* CaV3O8 [C2/m], (110) surface, 4.7 Å film: r²SCAN maximum spin magnetic moment on a single atom 0.824 μ_B
* RbInMo2O8 [P-3m1], F substituting for O (1-fold site), 1 in 24: GGA-PBEsol (remark: doubtful: differences from other cells or methods may come from unequal k-meshes, smearings or other settings) maximum spin magnetic moment on a single atom 0.404 μ_B
* triclinic CuWO4 [P-1], (110) surface plane, 6.9-Å-thick slab: HISS (remark: not the ground state) maximum spin magnetic moment on a single atom 0.821 μ_B
* Yb2MnS4 [I41/amd], O substituting for S, 1 in 16: GGA-PBEsol (remark: 4f moments left out) maximum spin magnetic moment on a single atom 4.323 μ_B